DFT results

Compound  Case  Theory  Remark  ¹⁷O C_Q [MHz]
amorphous InGaZnO4 cooled from the melt at 270 K/ps  O atom (bonded to 1 In and 3 Zn; 3.60 Å from the defect) at interstitial H (charge -1; as H on metal; nearest metals Zn at 1.6 Å, Ga at 2.4 Å, Ga at 2.6 Å, Zn at 3.3 Å and Zn at 3.4 Å)  HSE06 on r2SCAN geometries  such values missed their lab check; a learned potential made the glass; usually not the lowest form at this charge; includes a lasting rearrangement of the glass  1.94